DFT results

crystal & symmetry & functional & mean plasma energy ħω_p [eV] \\
\hline
Pd$_{2}$Te & Pnma, No. 62 & r2SCAN, from the Fermi surface & 3.74 \\